{"formula": "CaLaH5", "sg": "No. 160", "xc": "r²SCAN", "net magnetic moment [μB per atom]": 0.00}
{"formula": "Au on H on 1-plane Si on GaAs(110)", "xc": "GGA-PBEsol", "log10 of the density of mid-gap states [per eV and cm²]": 13.84, "work of separation [J/m²]": 0.820}